Simulation summary

According to PBE+D4, neutral Se on the Bi site (Se_{Bi}) in BiSbSeTe2 in P-1 (30-atom cell, from the pure elements) (remark: doubtful: it includes the strain energy of another functional's geometry) has a formation energy of 1.5 eV.

According to DFT-PBEsol, neutral In on the Ga site (In_{Ga}) in InGaS3 in R32 (30-atom cell, from the pure elements) has a formation energy of 0.0 eV.

According to DFT (r2SCAN), the neutral O interstitial (O_{i}) in IrCuAl4 in I422 (24-atom cell, from the pure elements) has a formation energy of -4.4 eV.

At the DFT (r2SCAN) level, a neutral Zn monovacancy (V_{Zn}) (next to 1 S and 3 Se) in Zn3SSeTe in P3m1 (36-atom cell, from the pure elements) shows a formation energy of 3.3 eV.

According to PET-OMAD-S (machine-learned potential), a neutral C monovacancy (V_{C}) (next to 4 Hf and 2 Zr) in HfZrC2 in P4/mmm (32-atom cell, from the pure elements) has a formation energy of 1.3 eV.

According to DFT (r2SCAN), a neutral Ti interstitial in TiSiC2 in R3m (28-atom cell, from the pure elements) (remark: doubtful: it includes the strain energy of another functional's geometry) has a formation energy of 2.3 eV.

According to DFT-PBEsol, a neutral Sb vacancy in PbSb2O6-type SrSb2O6 in P-31m (27-atom cell, from the pure elements) has a formation energy of 13.6 eV.

According to MACE-MPA-0 (machine-learned potential), a neutral Sc monovacancy (V_{Sc}) in ScAlO3 (scandium orthoaluminate) in R3c (40-atom cell, from the pure elements) has a formation energy of 12.4 eV.